| Crystal | Case | Method | Remark | Energy relative to the wurtzite phase [meV per formula unit] |
|---|---|---|---|---|
| silicon-doped, cation-deficient Zn0.67Mg0.33O, hexagonal BN-like polymorph with planarity enforced, 2.08% dopant and 2.08% compensating vacancies on cation sites | stress-free, one quasi-random Zn30Mg16SiO48 cell | r2SCAN meta-GGA | not checked against measurements | 43.7 |
| B3-type ZnO with cation-site occupancies of 16.7% Li and 16.7% In | stress-free, one quasi-random Zn32Li8In8O48 cell | DFT-LDA | not checked against measurements | 4.1 |
| zincblende Al0.67Sc0.33N with 8.33% of the cations replaced by Ti and 8.33% of the anions by C | stress-free, one quasi-random Al28Sc16Ti4C4N44 cell | HSE06 on r2SCAN+rVV10 geometries | not checked against measurements | 131.6 |
| zinc blende ZnS with Mg on 33.3% of the cation sites | stress-free, one quasi-random Zn32Mg16S48 cell | HSE06 on r2SCAN+rVV10 geometries | not checked against measurements | 2.9 |
| Be-Si co-doped h-BN-like GaN (16.7% Be, 16.7% Si of cation sites), constrained to be planar | stress-free, one quasi-random Ga32Be8Si8N48 cell | DFT-LDA | not checked against measurements | 475.9 |
| layered h-Al0.67Sc0.33N (constrained flat) doped with 4.17 cat.% Si and with C on 4.17% of the anion sites | stress-free, one quasi-random Al30Sc16Si2C2N46 cell | r2SCAN+rVV10 | not checked against measurements | 112.2 |
| layered hexagonal (held flat) GaN with Ca on 12.5% of the cation sites and Ge on 12.5% of the cation sites | stress-free, one quasi-random Ga36Ca6Ge6N48 cell | r2SCAN+rVV10 | not checked against measurements | 398.9 |
| rock-salt AlN co-doped with 4.17 at.% Be and 4.17 at.% Zr (cation basis) | stress-free, one quasi-random Al44Be2Zr2N48 cell | DFT-LDA | the same calculation in r2SCAN+rVV10 missed its lab check | 199.0 |